Computed values

According to DFT (r2SCAN), trigonal Mo3CoNi2Si3 [P3m1] has a formation energy of 0.05 eV per atom.
At the DFT-PBEsol level, rhombohedral RbCd4P2Bi [R-3m] shows a formation energy of -0.14 eV per atom.
According to PET-OMat-S (machine-learned potential), Hf4CdGaN2 [P-6m2] has a formation energy of -1.06 eV per atom.
At the MS2 level, hexagonal La2ScFeO6 [P-6m2] shows a formation energy of -2.74 eV per atom.
At the BEEF-vdW level, tetragonal ZrMnGe [I4/mmm] (remark: doubtful: it includes the strain energy of another functional's geometry) shows a formation energy of -0.52 eV per atom.
At the DFT (r2SCAN) level, tetragonal WNi8 [I4/mmm] shows a formation energy of -0.01 eV per atom.
According to DFT-PBEsol, orthorhombic Sc2PtCoGa4 [Amm2] has a formation energy of -0.73 eV per atom.
At the DFT (r2SCAN) level, triclinic PdPtNi2Si4 [P1] (P1 configuration, 33% heteroatomic pairs) shows a formation energy of -0.53 eV per atom.
At the hybrid DFT (HSE06) level, hexagonal Y2TiLi6 [P6/mmm] (remark: doubtful: it includes the strain energy of another functional's geometry) shows a formation energy of 0.28 eV per atom.
According to hybrid DFT (HSE06), tetragonal BaMg2Cd3 [P4/mmm] has a formation energy of -0.16 eV per atom.
According to DFT (r2SCAN), rhombohedral Ga7P2N4Sb [R3m] has a formation energy of -0.22 eV per atom.
At the r2SCAN-L level, Ti6RuTeSe [P-6] shows a formation energy of -0.52 eV per atom.